DFT results

- Ba3ZrTi2O9 in Cmm2, +1.6% biaxial strain in the (100) plane: DFT (PBEsol) electron effective mass 0.62 mₑ
- trigonal SnSSe in P3m1, #156, uniaxially strained by +2.4% along [1-100], zero transverse strain: PBE+D3(BJ) electron effective mass 0.34 mₑ
- orthorhombic Pb2HfTiO6 in Pmm2, #25: LAK (remark: doubtful) electron effective mass 1.32 mₑ
- NaLaTi2O6 in P4/mmm: DFT (PBEsol) (remark: doubtful) electron effective mass 0.60 mₑ
- Sc2YAlO6 in P-6m2, at 16 GPa: DFT-LDA electron effective mass 0.57 mₑ
- tetragonal Hf2SnO6 in I4/mmm, #139, at 4 GPa: r2SCAN meta-GGA electron effective mass 0.35 mₑ
- rhombohedral GeSi11 in R3, #146: DFT-LDA (remark: doubtful: the gap is so narrow that the bands may be inverted) electron effective mass 0.27 mₑ
- trigonal ordered Mg0.5Zn0.5O in P3m1, #156, +2% [0001] uniaxial strain: DFT (PBE) electron effective mass 0.26 mₑ
- Al2AsSb in P3m1: r2SCAN meta-GGA electron effective mass 0.14 mₑ
- monoclinic MgCd2Zn3O6 in Cm, #8, biaxially strained by +3.6% in the (100) plane, cell otherwise fixed: DFT (PBEsol) electron effective mass 0.11 mₑ
- Pb4SnTe5 in C2/m: DFT (PBEsol) (remark: doubtful) electron effective mass 0.12 mₑ
- Ca3VSe4 in Pm-3m: LDA+U electron effective mass 0.96 mₑ
- β-GaAlO3, -1.6% [100] uniaxial strain: DFT (PBEsol) electron effective mass 0.31 mₑ
- aluminum phosphate tridymite in P63mc, #186, under biaxial strain of -1.2% in the (0001) plane: PBE+D4 electron effective mass 0.65 mₑ
- wurtzite MgTe in P63mc, +3% uniaxial strain along [1-100], other dimensions held: DFT (PBEsol) electron effective mass 0.16 mₑ
- rhombohedral Li4AsCl in R-3m, #166: WC electron effective mass 0.21 mₑ